When Cs₃K₃H₄F₂ [C2] is calculated with BLYP (remark: doubtful: it includes the strain energy of another functional's geometry), the mixing enthalpy with respect to Immm K₃H₂F and Immm Cs₃H₂F is 22.65 meV/atom.